3R-CuAlO2, Ge incorporated on the Cu sublattice, 1 in every 7 substituted
functional: r²SCAN+D3(BJ)-ATM
substitution energy E_sub: 1.22 eV

Sr2NiZn3Ga4 (space group C222), Hg substituting for Ga (site 1 of 3), 1 in 12
functional: r²SCAN+SOC
remark: doubtful: it includes the strain energy of another functional's geometry
substitution energy E_sub: 0.15 eV